rhombohedral BaTiO3 by GGA-PBEsol → low-frequency dielectric constant 49.3; vs lab value: static permittivity 500 (trigonal, 173 to 203 K, approximate, below 1e8 Hz)
tetragonal ordered Hf0.5Zr0.5O2 (#115), -1.5% biaxial strain in the (001) plane by GGA-PBE → low-frequency dielectric constant 59.9; vs lab value: Hf0.5Zr0.5O2 (alloy, Pca21): static permittivity 36 (10 nm film, 1 kHz, zero bias, oxygen-rich (10 s ozone dose), ferroelectric, small-signal capacitance)
tetragonal Sr2MgWO6 by GGA-PBE → low-frequency dielectric constant 23.3
tetragonal ordered Ge2.5Si0.5N4 (#82), +2.25% shear strain between [100] and [001] by r²SCAN → low-frequency dielectric constant 10.6
SnGe2Si3N8 (C2/m), +1.2% uniaxial strain along [100] by GGA-PBEsol (remark: doubtful) → low-frequency dielectric constant 16.1
trigonal Rb2SnF6 (#164), on the lattice of Rb2GeF6 by GGA-PBE → low-frequency dielectric constant 6.3
Cs2TiCl3Br3 (R3m), at 1.5 GPa by GGA-PBEsol → low-frequency dielectric constant 7.5
wurtzite CuI by GGA-PBE (remark: doubtful) → low-frequency dielectric constant 7.7; vs lab value: CuI (F-43m): static permittivity 6.5